[r²SCAN] Heusler TmPd2Sn: unscreened plasma frequency = 4.8 eV, rms electron speed at EF = 0.62 ×10⁶ m/s, N(EF) for both spins = 0.42 per eV per atom, total e–ph coupling constant = 0.97, transport EPC parameter = 1.08, phonon energy at which the cumulative transport electron-phonon coupling reaches half its total = 5.3 meV